* In4Sn3O12 (#1), Mg_In defect (site 3 of 4), 1 in 8: HISS calculated largest eigenvalue gap in the neighborhood of the Fermi level 2.917 eV, calculated gap between the highest occupied and lowest unoccupied levels 2.917 eV, net μ_spin per cell 1 Bohr magnetons, maximum atom-resolved spin moment 0.816 Bohr magnetons; vs lab value: In4Sn3O12 (phase not stated): optical gap = 3.5 eV (film, 1e+21 carriers per cm³, 298 K, rough value, sputtered at room temperature, degenerate n-type, optical transmission)
* TiPtSi (Pnma), neutral Pt vacancy, 24-atom cell, from the pure elements: HSE06 hybrid DFT (remark: doubtful: it includes the strain energy of another functional's geometry) formation energy 3.39 eV
* MgPb3S3Se (Cm): HISS electron band mass 0.25 m_e
* LaYCu2 (#225): DFT (PBEsol) lowest optical phonon frequency at Γ (imaginary shown as negative) 67.08 cm-1
* Ir5Sn7 (#107): SCAN+rVV10 density of states within about 0.4 eV of the Fermi energy 0.359 states/eV per atom
* Sc3Ni4Ge4 (#71): DFT (PBEsol) density of states within about 0.4 eV of the Fermi energy 0.552 states/eV per atom
* Sc4RhZnGa2 (#166), neutral Ga_Zn defect, 32-atom cell: vdW-DF2 density of states within about 0.4 eV of the Fermi energy 0.619 states/eV per atom
* rutile TiO2 (#136): rigid-ion Morse (force field) incompressibility 227 GPa; vs lab value: bulk modulus = 222 GPa (rutile, K' fixed at 4, high-pressure X-ray diffraction)
* Sr3PbBa2B2N6 (I4mm): DFT (PBEsol) median optical transition energy 4.051 eV, ΔE_mix vs. P4/mmm Sr2BaBN3 and P4/mmm Pb2BaBN3 -35.10 meV/atom
* W2Ru3Ir3 (#187), Hf_W defect (site 1 of 2), 1 in 6: rMS-RPBEl (remark: doubtful: it includes the strain energy of another functional's geometry) ΔE_sub -0.65 eV
* Cd2Zn3HgS3Se3 (Cm): HSE06 hybrid DFT calculated band-gap energy 1.72 eV
* Zr2Pt4S6AsSe5 (#156), middle pair: HSE06+D3(BJ) (remark: doubtful: it includes the strain energy of another functional's geometry) pair interaction energy E_int (negative values indicate attraction) 0.102 eV